{"compound": "low quartz (SiO2)", "system": "silicon vacancy, charge -1, spin 1/2, about C1 symmetry, nucleus: Si with 4 O at 1.61 to 1.64 Å, 3.68 Å from the atom with the most spin", "method": "HSE06 hybrid DFT", "remark": "this charge is never the stable one", "net spin on the atom (in its Voronoi cell) [electrons]": 0.001, "net d spin on the atom (in its PAW sphere) [electrons]": 0.001}
{"compound": "Ti_Hf in free-standing monolayer 1T-HfSe2", "method": "HSE06 hybrid DFT", "most stable charge with Fermi level in mid gap [e]": 0.00, "highest stable charge [e]": 0.00, "lowest stable charge [e]": -1}
{"compound": "gas-phase oxygen transfer Ru(C2H5)Cp(CO) + N2O → RuO(C2H5)Cp(CO) + N2", "method": "PW6B95-D3(BJ)//ωB97X-D3(BJ)", "remark": "the same calculation in ωB97M-V missed its lab check on activation energies; one step's saddle wasn't found in DFT", "transition-state enthalpy at 298 K (relative to the separated reactants, triplet path, step 1 of 2) [kJ/mol]": 163.2}
{"compound": "bare NiAl(110)", "system": "surface Al atom (bonded to 6 Ni and 2 Al, and to N of the adsorbate; 0.3 Å above the adsorbate-free surface's top heavy atom; one of 2 alike) beside intact adsorbed SiMe2(NMe2)2, coverage 1.08 per nm²", "method": "PBEsol ΔSCF on r2SCAN+rVV10 geometries", "remark": "its lab check passed, but had no case like this; its calibration, in a metal, may not carry over", "core-level Al 2p3/2 binding energy (from the Fermi level, calibrated to one measured line) [eV]": 72.73}